Calculations on RbBF$_{4}$ (No. 137) with r2SCAN yield a density of 3.03 g/cm³, an energy above competing phases of 11 meV/atom and a cohesive energy of 4.99 eV/atom.
Calculations on Mg5Ir2Pt (P4/nmm) with r2SCAN yield a density of 8.90 g/cm³, a cohesive energy of 4.04 eV/atom and a states at Fermi level of 0.263 per eV per atom.
With r²SCAN+U, we obtain for double perovskite Ba$_{2}$InTaO$_{6}$ a density of 7.73 g/cm³ and an energy above competing phases of -87 meV/atom.
With PBE, we obtain for HgCd2I6 (F222) a density of 2.65 g/cm³, an energy above competing phases of 16 meV/atom and a cohesive energy of 1.56 eV/atom.
With r2SCAN, we obtain for HfO (No. 189) a density of 12.98 g/cm³, a cohesive energy of 7.39 eV/atom and a states at Fermi level of 0.009 per eV per atom.
Calculations on NaPF$_{6}$ (No. 225) with r2SCAN yield a density of 2.39 g/cm³ and a cohesive energy of 4.17 eV/atom. Experiment gives NaPF6 (Fm-3m) a density of 2.505 g/cm³ (cubic).
With r2SCAN, we obtain for NaB$_{2}$AsO$_{6}$ (No. 1) a density of 3.24 g/cm³, an energy above competing phases of 29 meV/atom and a cohesive energy of 5.42 eV/atom.
With r2SCAN, we obtain for ThRhSn (No. 216) a density of 9.95 g/cm³, an energy above competing phases of 133 meV/atom, a cohesive energy of 5.73 eV/atom and a states at Fermi level of 1.70 per eV per atom.